Calculations on Pt5B2 in C2/c with PET-OMat-S (machine-learned potential) yield a polycrystalline shear modulus in the Voigt-Reuss-Hill approximation of 35.81 GPa, a VRH-averaged elastic modulus E of 102.0 GPa, a ν (Hill average) of 0.424, a longitudinal sound velocity v_l (polycrystalline) of 3.961 km s⁻¹, a transverse acoustic velocity v_T in polycrystalline form of 1.438 km s⁻¹ and an elastic Debye temperature θ_D of 203.4 K.
Calculations on ordered Mg0.2Zn0.1Hg0.7S0.6Se0.4 in C2 with PET-OMat-S (machine-learned potential) yield a polycrystalline shear modulus in the Voigt-Reuss-Hill approximation of 16.38 GPa, a VRH-averaged elastic modulus E of 44.12 GPa, a highest zone-center phonon frequency of the computed cell of 296.1 cm^-1, a mixing energy relative to MgZn4S3Se2 and MgHg4S3Se2 in the I-4m2 structure of 0.680 meV/atom, a ν (Hill average) of 0.347 and a longitudinal sound velocity v_l (polycrystalline) of 3.344 km s⁻¹.
With MACE-MPA-0 (machine-learned potential), we obtain for Rb2SrZn2Se4 in C2/m a polycrystalline shear modulus in the Voigt-Reuss-Hill approximation of 11.67 GPa, a VRH-averaged elastic modulus E of 29.57 GPa, a highest zone-center phonon frequency of the computed cell of 202.5 cm^-1, a ν (Hill average) of 0.266, a longitudinal sound velocity v_l (polycrystalline) of 2.939 km s⁻¹ and a transverse acoustic velocity v_T in polycrystalline form of 1.659 km s⁻¹.
Calculations on Zr2Ta3Si4 in P21/c with MACE-MPA-0 (machine-learned potential) yield a polycrystalline shear modulus in the Voigt-Reuss-Hill approximation of 112.6 GPa, a VRH-averaged elastic modulus E of 282.7 GPa, a ν (Hill average) of 0.256, a longitudinal sound velocity v_l (polycrystalline) of 6.109 km s⁻¹, a transverse acoustic velocity v_T in polycrystalline form of 3.500 km s⁻¹ and an elastic Debye temperature θ_D of 451.8 K.
With MACE-MPA-0 (machine-learned potential), we obtain for ordered Ba1.5Sr0.5InGaO5 in P1 a polycrystalline shear modulus in the Voigt-Reuss-Hill approximation of 44.70 GPa, a VRH-averaged elastic modulus E of 115.5 GPa, a highest zone-center phonon frequency of the computed cell of 681.6 cm^-1, a mixing energy relative to Ba2InGaO5 and Sr2InGaO5 in the Ima2 structure of 2.990 meV/atom, a ν (Hill average) of 0.292 and a longitudinal sound velocity v_l (polycrystalline) of 5.095 km s⁻¹.
With PET-OMat-S (machine-learned potential), we obtain for Fe2Co4CGe2 in I4/mmm a polycrystalline shear modulus in the Voigt-Reuss-Hill approximation of 95.54 GPa, a VRH-averaged elastic modulus E of 246.7 GPa, an elastic stiffness coefficient c11 of 319.9 GPa, an elastic stiffness coefficient c12 of 129.1 GPa, an elastic stiffness coefficient c13 of 136.7 GPa and an elastic stiffness coefficient c33 of 324.6 GPa.
With PET-OMAD-S (machine-learned potential), we obtain for InAl4As3Sb2 in Imm2 a polycrystalline shear modulus in the Voigt-Reuss-Hill approximation of 29.02 GPa, a VRH-averaged elastic modulus E of 74.29 GPa, a ν (Hill average) of 0.280, an empirically predicted hardness H_V of 4.382 GPa, a longitudinal sound velocity v_l (polycrystalline) of 4.667 km s⁻¹ and a transverse acoustic velocity v_T in polycrystalline form of 2.580 km s⁻¹.
Calculations on ordered Sr0.5Ca0.5PdP in Pmm2 with HSE06 (remark: doubtful: the cell's symmetry or starting geometry may have kept it from a lower structure) yield a polycrystalline shear modulus in the Voigt-Reuss-Hill approximation of 33.84 GPa and a VRH-averaged elastic modulus E of 89.25 GPa.
With PET-OMat-S (machine-learned potential), we obtain for ZrTaNi4 in F-43m a polycrystalline shear modulus in the Voigt-Reuss-Hill approximation of 66.38 GPa, a VRH-averaged elastic modulus E of 178.0 GPa, an elastic stiffness coefficient c11 of 266.4 GPa, an elastic stiffness coefficient c12 of 146.9 GPa, an elastic stiffness coefficient c44 of 71.19 GPa and a highest zone-center phonon frequency of the computed cell of 361.8 cm^-1.
Calculations on InBiS in C2/m with PET-OMat-S+D3(BJ) (machine-learned potential) yield a polycrystalline shear modulus in the Voigt-Reuss-Hill approximation of 10.34 GPa, a VRH-averaged elastic modulus E of 26.18 GPa and a ν (Hill average) of 0.266.
Calculations on Li2NbVSe4 in P-6m2 with SevenNet-0 (machine-learned potential) yield a polycrystalline shear modulus in the Voigt-Reuss-Hill approximation of 24.86 GPa, a VRH-averaged elastic modulus E of 64.02 GPa, an elastic stiffness coefficient c11 of 94.93 GPa, an elastic stiffness coefficient c12 of 45.03 GPa, an elastic stiffness coefficient c13 of 21.94 GPa and an elastic stiffness coefficient c33 of 88.69 GPa.
With MACE-MPA-0 (machine-learned potential), we obtain for ZrTiGe in Ima2 a polycrystalline shear modulus in the Voigt-Reuss-Hill approximation of 60.94 GPa, a VRH-averaged elastic modulus E of 154.7 GPa, a highest zone-center phonon frequency of the computed cell of 212.2 cm^-1, a mixing energy relative to Zr2Ge and Ti2Ge in the I4/mcm structure of 48.87 meV/atom, a ν (Hill average) of 0.269 and a longitudinal sound velocity v_l (polycrystalline) of 5.476 km s⁻¹.